Computed values

ZnAl2 [P-3m1], -3% (0001) biaxial strain by WC → density of electronic states g(E) within roughly 0.2 eV on either side of the Fermi level 0.358 states/eV per atom, average vF 12.45 10⁵ m/s
Ge3C [P3m1] by PW91 → density of electronic states g(E) within roughly 0.2 eV on either side of the Fermi level 0.274 states/eV per atom
Pt2SnTe6 [P-3m1] by PBE+D3(BJ)-ATM → density of electronic states g(E) within roughly 0.2 eV on either side of the Fermi level 0.482 states/eV per atom
InGaAl2Se6 [P-3m1], +1.5% (10-10) biaxial strain by PBE+D3(BJ) → density of electronic states g(E) within roughly 0.2 eV on either side of the Fermi level 0.363 states/eV per atom, energy relative to the unstrained structure 1.384 meV per atom, half-trace of the in-plane stress tensor (compression negative) 0.741 GPa